formula	space group	system	method	electron affinity [eV]
Sr$_{4}$SSe$_{3}$ (10$\bar{1}$0)	R$\bar{3}$m, no. 166	5.0 Å thick layer	DFT-PBEsol	3.4